{"formula": "amorphous HfO₂ film surface with an areal OH density of 6.7/nm²", "case": "reaction [C6H4FN]H* + Hf(NMe2)4 → [C6H4FN]Hf(NMe2)3* + HNMe2 (Hf(NMe2)4 = tetrakis(dimethylamido)hafnium) at a full inhibitor layer of FC6H4NH2 (bound by FC6H4NH2 + OH* → C6H5NF* + H2O; 3.3 per nm²), 1.19 nm² surface unit cell, gas-phase pressure of 10 Pa", "xc": "transition-state theory on rev-vdW-DF2//r2SCAN+rVV10", "remark": "not checked against measurements; an unconfirmed saddle; one patch of a glass that a learned potential made; other bonds change too; with estimated vibrations", "log10 of the net rate per site in s⁻¹ at 150 °C, for this reaction in the absence of competing ones": -15.2, "log10 of the net rate per site in s⁻¹ at 250 °C, for this reaction in the absence of competing ones": -13.7, "log10 of the net rate per site in s⁻¹ at 350 °C, for this reaction in the absence of competing ones": -12.7}